First-principles data

With r²SCAN, we obtain for BPtV in Cmcm an electron occupation of the 3d subshell per vanadium atom of 3.9, a centroid of the occupied V 3d PDOS (EF = 0) of -2.86 eV, an electron occupation of the 5d subshell per platinum atom of 8.9, a centroid of the occupied Pt 5d PDOS (EF = 0) of -3.78 eV, an electron occupation of the 2p subshell per boron atom of 2.6 and a centroid of the occupied B 2p PDOS (EF = 0) of -5.41 eV.
With r²SCAN+rVV10, we obtain for C10H9NO2Se in P-1 a shortest C–H distance of 1.08 angstrom, a shortest C–O distance of 1.22 angstrom, a nearest-neighbour C–C distance of 1.38 angstrom, a shortest C–N distance of 1.39 angstrom and a shortest N–Se distance of 1.88 angstrom.
Calculations on C16H16N2S2 in P-1 with HSE yield a computed minimum direct energy gap of 3.69 eV and a computed band gap with SOC of 3.68 eV.
Calculations on C10H18Cl2CoN6 in P-1 with r²SCAN+rVV10 yield a formation energy of -0.21 eV atom⁻¹.
With r²SCAN+U+rVV10, we obtain for C10H16CoO10 in P-1 a hole effective mass at 4° from the a* axis of 2.8 mₑ and an effective mass of holes in the b direction of 10 mₑ.
With r²SCAN, we obtain for Fe2Sb2TaV in Pm an electron occupation of the 5s subshell per antimony atom of 1.5, a DOS-weighted average of E − E_VBM over occupied Sb 5s states of -10.53 eV, an electron occupation of the 5p subshell per antimony atom of 3.6 and a DOS-weighted average of E − E_VBM over occupied Sb 5p states of -4.09 eV.
Calculations on DyN3Tm2 in P-3m1 with r²SCAN yield a splitting of the top two valence bands of 0.00 eV.
Calculations on FeHLi2O8P2 in P2_1 with r²SCAN+U yield a computed energy band gap of 2.77 eV.
Calculations on Pt2SSe3Y6 in C2/m with r²SCAN yield a Bader partial charge averaged over Y sites of 1.80 e, a Bader partial charge averaged over Pt sites of -2.37 e, a Bader partial charge averaged over Se sites of -1.50 e and a Bader partial charge averaged over S sites of -1.57 e.
Calculations on Ba7Hf(BO3)6 in R-3 with r²SCAN yield a hole effective mass in the ab plane of 8.7 mₑ and a mh* along c of 5.3 mₑ.
With r²SCAN, we obtain for As4CuNi3Y2 in P-4m2 a mean imaginary dielectric constant ε₂ due to interband transitions at wavelengths of 800 to 2500 nm of 31.
With r²SCAN+rVV10, we obtain for C19H16N2OS in P1 a Bader partial charge averaged over C sites of 0.10 e, a Bader partial charge averaged over H sites of 0.12 e, a Bader partial charge averaged over O sites of -1.16 e, a Bader partial charge averaged over N sites of -1.30 e and a Bader partial charge averaged over S sites of -0.02 e.
With r²SCAN+rVV10 shifted to the HSE06 gap, we obtain for K8Sb2Te in Immm a computed excess of the optical onset over the energy gap of 0.21 eV, a photon energy at which the direct absorption coefficient reaches 10 μm⁻¹ of 2.16 eV, an optical absorption coefficient for vertical transitions at a wavelength of 589 nm of 8.6 per μm and an ideal solar cell efficiency for a 0.5 μm thick absorber with direct absorption only of 28.1 %.
With r²SCAN+rVV10, we obtain for C13H22SSi2 in P-1 an effective mass of holes at 6° to the a-axis of 4.7 mₑ and a mh at 5° to [001] of 10 mₑ.
With r²SCAN, we obtain for La2Fe2Si2N in C2/m a net magnetization of 0.00 Bohr magnetons per atom.
Calculations on Cu2P3Y2 in C2/m with r²SCAN yield an electron occupation of the 4d subshell per yttrium atom of 2.1, an electron occupation of the 3d subshell per copper atom of 9.7, a centroid of the occupied Cu 3d PDOS (EF = 0) of -3.55 eV, an electron occupation of the 3p subshell per phosphorus atom of 4.0 and a centroid of the occupied P 3p PDOS (EF = 0) of -3.84 eV.
Calculations on F8O5Y6 in C222 with r²SCAN yield a DOS effective mass md* of the conduction band of 1.2 mₑ, a 300 K effective density of conduction-band states NC of 3.5e+19 cm⁻³, an energy difference between the first and second conduction bands of 0.26 eV, a mh of 1.9 mₑ, a m*_DOS,h of 7.8 mₑ and a valence band effective density of states Nv at 300 K of 5.5e+20 cm⁻³.
With r²SCAN, we obtain for Fe3Ni in I4/mmm an absorptive part of the interband relative permittivity at 0.5 eV of 36, an absorptive part of the interband relative permittivity at 0.75 eV of 28, an absorptive part of the interband relative permittivity at 1 eV of 24, an absorptive part of the interband relative permittivity at 1.25 eV of 21, an absorptive part of the interband relative permittivity at 1.5 eV of 20 and an absorptive part of the interband relative permittivity at 2 eV of 22.
With r²SCAN, we obtain for As4NiPd3TiZr2 in Pm an unsigned quadrupole coupling constant (QCC) of Ni of 13.5 MHz and a highest nuclear quadrupole resonance frequency of nickel of 6.83 MHz.
With r²SCAN, we obtain for Na3Ho3TeS8 in R-3m a splitting of the top two valence bands of 0.71 eV.
With r²SCAN, we obtain for Eu2LiO4Sm in Pnma an elastic stiffness C11 of 193 GPa, an elastic stiffness C12 of 64.0 GPa, an elastic stiffness C13 of 57.7 GPa, an elastic stiffness C22 of 209 GPa, an elastic stiffness C23 of 47.9 GPa and an elastic stiffness C33 of 177 GPa.
With r²SCAN, we obtain for CuNdSn in P6_3mc a shear modulus G of 47.1 GPa, a Young's modulus of 117 GPa, a negative ratio of transverse to axial strain of 0.24, a density of 7.78 g/cm3, an incompressibility K of 73.7 GPa and an AU of 0.73.
Calculations on KCaCuH4 in P21/m with HSE yield a computed energy band gap of 3.79 eV.
Calculations on Ag2As2K3Na in Pm with r²SCAN+rVV10 yield a formation energy of -0.46 eV atom⁻¹.
With r²SCAN, we obtain for CuHf3Zn2 in P4/mmm a compression modulus of 127 GPa.
With r²SCAN, we obtain for Pa2O4F in R-3m a L* of 40, a redness (a*) of 0.00, a b* coordinate in CIELAB colour space of -6 and a C* of 6.
Calculations on La4PS3 in Pm-3m with r²SCAN+rVV10 yield a formation energy of -2.34 eV atom⁻¹.
With r²SCAN+U, we obtain for F11Fe6O in Amm2 a bulk-to-shear modulus ratio of 3.33, a P-wave velocity VP of 6.11 km/s, a vt of 2.83 km/s, a Debye sound velocity vD of 3.19 km/s, a Debye temp. of 415 K and a minimal lattice thermal conductivity (k_min) of 1.3 W/(m K).
Calculations on C12H12CrO6 in R3 with r²SCAN+rVV10 yield an electron effective mass in the ab plane of 7.7 mₑ and a me*[001] of 30 mₑ.
With r²SCAN, we obtain for CuPdScZr in F-43m an average Bader volume per Sc atom of 11.0 Å3, an average Bader volume per Zr atom of 15.2 Å3, an average Bader volume per Pd atom of 25.1 Å3 and an average Bader volume per Cu atom of 19.7 Å3.
Calculations on Na2PdCl4 (disodium tetrachloropalladate) in P4/ncc with HSE yield a computed minimum direct energy gap of 2.91 eV and a computed band gap with SOC of 2.88 eV.
With r²SCAN, we obtain for AuBiOS in P2_1 a Bader partial charge averaged over Bi sites of 1.79 e, a Bader partial charge averaged over Au sites of 0.09 e, a Bader partial charge averaged over O sites of -1.23 e and a Bader partial charge averaged over S sites of -0.65 e.